Simulation summary

- tetragonal Ti5SbP2 [I4/mcm]: HSE06 (remark: doubtful: it includes the strain energy of another functional's geometry) heat of formation -1.09 eV atom⁻¹
- BaNi2Ge [R-3m]: PBEsol heat of formation -0.40 eV atom⁻¹
- rhombohedral Sc8Si4Te3Se [R-3m]: HSE06 (remark: doubtful: it includes the strain energy of another functional's geometry) heat of formation -1.14 eV atom⁻¹
- orthorhombic Mn3Fe2Co6Ge [Imm2]: PBEsol heat of formation -0.07 eV atom⁻¹
- rhombohedral Sc2SiTe [R-3m]: HSE06 (remark: doubtful: it includes the strain energy of another functional's geometry) heat of formation -1.10 eV atom⁻¹
- monoclinic Cd2Si2SbPAs2 [C2]: vdW-DF-C09 heat of formation -0.03 eV atom⁻¹
- orthorhombic ordered PbS0.5Se0.5 [Fmmm]: r2SCAN heat of formation -0.67 eV atom⁻¹
- orthorhombic GdVO3 [Pnma]: HSE06 (remark: not the ground state; doubtful: it includes the strain energy of another functional's geometry) heat of formation -3.21 eV atom⁻¹